Computed values

formula; symmetry; case; functional; remark; γ_surf [J/m²]
(010) YZr₅N₆ surface; C2/m, monoclinic; 4.9 Å thick film; r2SCAN+SOC; doubtful: it includes the strain energy of another functional's geometry; 3.2
(100) Na₂InGaSe₄ surface; I4̄, tetragonal; 16.8 Å thick film; BEEF-vdW; doubtful: it includes the strain energy of another functional's geometry; 0.4
Mg5NiZn4; P4/mmm; (110) surface, 9.0 Å film; PET-OMat-S (machine-learned potential); doubtful: the cells may differ in a second way, such as a distortion that only some of them made, so their differences needn't come from the stated change; 0.7
(100) AgPbSeF surface; P4/nmm, tetragonal; 6.1 Å thick film; PBEsol; -; 0.5
(001) CrPd₅Au₆ surface; Immm, orthorhombic; 17.9 Å thick film; r2SCAN; not the ground state; 1.4
(101) Nb₅AlSn₂ surface; I4/mcm, tetragonal; 6.9 Å thick film; PET-OMat-S (machine-learned potential); -; 1.8
(101) CrIr surface; P4/mmm, tetragonal; 4.3 Å thick film; SevenNet-0 (machine-learned potential); -; 1.8
(110) YAg₂In surface; Fm3̄m, cubic; 4.9 Å thick film; HSE06; doubtful: it includes the strain energy of another functional's geometry; 1.0
TiW3N4; Imm2; (100) surface, 7.1 Å film; SevenNet-0 (machine-learned potential); -; 1.4
(100) Ba₂YO₃F surface; P4/nmm, tetragonal; 10.8 Å thick film; LDA; doubtful: it includes the strain energy of another functional's geometry; 0.7
(101) Pu₂Pd₂In surface; P4/mbm, tetragonal; 3.5 Å thick film; LDA+SOC; "not the ground state; doubtful: it includes the strain energy of another functional's geometry"; 1.6
HgP2; Pna21; (100) surface, 19.6 Å film; HISS; doubtful: it includes the strain energy of another functional's geometry; 0.4
(100) HfPtZn surface; Cmcm, orthorhombic; 8.6 Å thick film; r2SCAN; -; 2.0
(100) SrAl₂Te₄ surface; I422, tetragonal; 8.2 Å thick film; r2SCAN; -; 0.2
(100) HfWSi surface; Pnma, orthorhombic; 3.4 Å thick film; PET-MAD-S 1.6 (machine-learned potential); -; 3.1
(112̄0) In₂Al₃P₅ surface; R3m, rhombohedral; 6.0 Å thick film; PET-OMAD-S (machine-learned potential); -; 0.9
(0001) Co₄Ni₃ surface; P6₃/m, hexagonal; 7.9 Å thick film; MEAM (force field); -; 1.7
(100) Ag₄Cu₃ surface; C2/m, monoclinic; 9.4 Å thick film; HSE06; doubtful: it includes the strain energy of another functional's geometry; 1.0
(010) Ga₅PAs₂Sb₂ surface; Cm, monoclinic; 8.2 Å thick film; r2SCAN; -; 0.6
Pt5Zn2Al; Pbam; (100) surface, 10.8 Å film; HSE06; doubtful: it includes the strain energy of another functional's geometry; 1.9
(100) o-LuFeO₃ surface; -; 11.0 Å thick film; PET-OMat-S (machine-learned potential); -; 1.2
(110) Ag₂CdSiS₂Se₂ surface; Fmm2, orthorhombic; 8.5 Å thick film; r2SCAN; -; 0.7
(001) Y₂OS₂ surface; P2₁/c, monoclinic; 6.7 Å thick film; HSE06; -; 0.8
(112̄0) Y₂InP surface; R3̄m, rhombohedral; 7.7 Å thick film; PBEsol; -; 1.2